DFT results

DFT-HSE06 run on wurtzite GaN (space group P63mc), Mn on Ga's site next to Sc on Ga's site, charge +2, spin 1, about Cs symmetry, nucleus: Ga with 4 N at 1.92 to 2.04 Å, 3.18 Å from the atom with the most spin, mean of 2 alike finished: quadrupole coupling eQVzz/h of ⁶⁹Ga = 31.4 MHz, field-gradient asymmetry η = 0.07, net spin on the atom (in its Voronoi cell) = 0.008 electrons, net s spin on the atom (in its PAW sphere) = 0.003 electrons, net p spin on the atom (in its PAW sphere) = 0.006 electrons
DFT-HSE06 run on beta-gallium(III) oxide (space group No. 12), pair made of Ti on the Ga site and Zn on the Ga site, charge +1, spin 1/2, on the Ga site with 4 O at a mean 1.84 Å and the Ga site with 6 O at a mean 2.00 Å, about C1 symmetry, nucleus: Ga with 6 O at 1.93 to 2.07 Å, 2.04 Å from the atom with the most spin (remark: the sign means little, as η is near 1) finished: quadrupole coupling eQVzz/h of ⁶⁹Ga = 11.1 MHz, field-gradient asymmetry η = 0.93